[DFT (PBEsol)] NbMnFeGa (P-43m): magnetic moment per atom = 0.24 μ_B/atom